Crystal, Space group, System, Theory, Remark, Result
dissociation of adsorbed SiFI into adsorbed SiF and an adsorbed I atom on Si-terminated PtSi(011) (axes b < a < c), -, -, optB88-vdW//rev-vdW-DF2, the same calculation in rev-vdW-DF2 missed its lab check, activation energy from the adsorbed reactant 0.10 eV
an extra Cu atom in amorphous La2Si2O7, -, "charge 0, mean over cells", DFT-r2SCAN, not checked against measurements; a learned potential made the glass; charge or spin leaves the guest in some cells, barrier to diffuse 10 Å from its lowest-energy site 1.70 eV
"surface-fluorinated wurtzite ZnO(0001) bearing 5.6 × 10¹⁴ bridging F/cm², after adsorption of 3.7 × 10¹⁴ HF molecules/cm²", -, "removal of one surface atom as H2O(g), 1.08 nm² slab cell", r2SCAN+rVV10, "not checked against measurements; a rebuilt layer, which a real surface needn't reach; an upper bound; the polar slab has an unscreened field", "E_removal (easiest site found, any ligands from the surface) 2.25 eV"
"SiMe4 adsorbed on Si(111), with one H on each top Si atom", -, "non-dissociative adsorption, θ = 0.87 nm⁻²", r2SCAN+rVV10, not checked against measurements, binding energy to the surface (negative if bound) -0.26 eV
first intermediate on the reaction path for Ge–O cleavage by HF2⁻(aq) in GeO2 modeled as the GeCl(OH)2-OGeH3 cluster, -, "3 further explicit waters, etchant at 1 mol/L, associative path; at this point: adduct", B3LYP-D4/C-PCM, -, Ge(central)–O(leaving) bond length 1.783 Å; internuclear separation R(Ge–F) of the new bond 1.845 Å; angle of the new bond relative to the bond to the leaving group 92 deg
HfAl, Cmcm, V_{Al}, DFT-r2SCAN, -, relaxation volume V_rel calculated with a supercell of 96 lattice sites -3.9 Å³
4H-SiC, -, "V_{C}, at a cubic (k) C lattice site, total spin moment 0 μB in the 0 charge state and 1 μB in the -1 charge state", DFT-r2SCAN, a lower electronic state was found; one charge is never the lowest (negative U); such values missed their lab check, full width at half maximum of the emission band at 0 K for hole capture at charge -1 0.38 eV
gas-phase reaction TiCp(OMe)3 + NH3 → TiCp(NH2)(OMe)2 + MeOH, -, -, transition-state theory on ωB97M(2)//PBE0-D3(BJ), not checked against measurements; the barrier from the reactants' complex may be much higher, log10 of the effective first-order rate constant in s⁻¹ for 100 Pa of coreactant at 200 °C -6.3; log10 of the effective first-order rate constant in s⁻¹ for 100 Pa of coreactant at 300 °C -4.8; log10 of the effective first-order rate constant in s⁻¹ for 100 Pa of coreactant at 400 °C -3.8
amorphous phase of InGaZnO4 (270 K/ps quench), -, "Ga atom (bonded to 4 O; 2.91 Å from the defect) at interstitial H (charge +1; as a hydroxyl; nearest metals Ga at 2.4 Å, Ga at 2.6 Å, In at 2.7 Å, In at 2.8 Å and Ga at 2.9 Å)", DFT-r2SCAN, "not checked against measurements; a learned potential made the glass; without the cell's charged background, about 0.2 eV higher per unit of positive charge; with the core hole its sign may differ", initial-state ΔBE(Ga 1s) vs. the Ga mean in the defect-free film 0.68 eV; initial-state ΔBE(Ga 1s) vs. the same atom without the defect 0.08 eV
amorphous In-Ga-Zn oxide (In:Ga:Zn = 10:1:1), -, "Zn atom (bonded to 4 O; 3.76 Å from the defect) at an O vacancy (charge +2; the missing O was bonded to 2 In and 1 Ga; nearest metals In at 2.0 Å, In at 2.2 Å, Ga at 2.3 Å, In at 3.6 Å and Zn at 3.8 Å)", DFT-r2SCAN, such values missed their lab check; a learned potential made the glass; includes a lasting rearrangement of the glass, ⁶⁷Zn C_Q 26.6 MHz; EFG tensor asymmetry 0.33
NH2NH* → NH2N* + H* on Mo(111), -, -, rev-vdW-DF2, -, "stretched N-H bond length in the TS geometry (bond breaking) 1.26 Å; imaginary frequency of the transition state (magnitude, rigid slab) 949 cm-1; Q_ads^TS (Bader, net) -0.83 e; ΔZPE‡ (forward) -0.21 eV"
reaction PtCl(CO)2(g) + e⁻ → PtCl(CO)⁻(g) + CO(g), -, -, CCSD(T)//ωB97X-D3(BJ), not checked against measurements, thermochemical threshold Eth(0 K) -2.78 eV
"bare cubic TaN(100), distorted", -, "H2 adsorbed, in-plane cell area 1.54 nm²", r2SCAN+rVV10, a structure isn't fully relaxed; the ideal slab's distortion is peculiar to this cell, minimum interatomic distance between H of the adsorbed molecule and Ta of the substrate surface 2.24 Å; adsorbate net charge from Bader analysis 0.00 e
Cl/Al(111) with 10.9 Cl atoms nm⁻² adsorbed on the originally clean surface, -, "reaction 1/2 Cl2(g) → Cl(surface), 0.83 nm² slab cell", RPBE//r2SCAN+rVV10, "r2SCAN+rVV10 missed its lab check; a rebuilt layer, which a real surface needn't reach", "cumulative average reaction energy up to this coverage, starting from zero -1.88 eV; mean energy change of the reaction on going from 7.3 nm⁻² to this coverage -1.84 eV"
amorphous oxide of In and Ga in the atomic ratio 1:5, -, "In atom (neighbours O at 2.09, 2.12, 2.17 and 2.44 Å; nearest metal Ga at 2.96 Å; 4.09 Å from the defect) with the most spin in its sphere at an O vacancy holding one H (charge 0; as H on metal; the missing O was bonded to 3 Ga; nearest metals Ga at 1.8 Å, Ga at 1.9 Å, Ga at 2.2 Å, Ga at 3.3 Å and In at 3.9 Å)", LAK on r2SCAN geometries, not checked against measurements; a learned potential made the glass; the structure isn't a minimum in HSE06; the isotropic part lacks core polarization; this form is never the stable one in HSE06, isotropic hyperfine parameter a for In-115 5562 MHz; principal hyperfine parameter Aii of ¹¹⁵In (smallest in magnitude) 5467 MHz; ¹¹⁵In HFCC (intermediate-magnitude principal component) 5473 MHz; largest-magnitude eigenvalue of the In-115 hyperfine matrix 5746 MHz
"pair of bare W(110) and, as its reference, amorphous SiO2 with 4.1 OH/nm²", -, "initial uptake of tetrakis(dimethylamido)zirconium after the inhibitor acetylacetone (enol) (100 Pa; a layer with a one-molecule gap in each cell wherever it stays), precursor pressure at the surface 10 Pa", transition-state theory on rev-vdW-DF2//r2SCAN+rVV10 (no better than guessing on published processes), "this method missed its lab check on sticking probabilities; first steps on ideal surfaces, not a film's selectivity; one patch of a glass that a learned potential made; the slab has a lower form; this approach missed its lab check on selectivity; uptake on SiO2 may be too high; uptake on W(110) is rough", log10 of the ratio of the uptake rate on W(110) to that on SiO2 at 150 °C -6.2; log10 of the ratio of the uptake rate on W(110) to that on SiO2 at 250 °C -7.1; log10 of the ratio of the uptake rate on W(110) to that on SiO2 at 350 °C -7.7